We ran r2SCAN on V_Ba× (next to 4 Pd and 8 Sn) in Ba2PdSn3 (space group #69) (periodic cell with 24 atoms) and found that its electronic DOS in a window of about ±0.4 eV centered on the Fermi energy is 0.543 states/eV per atom.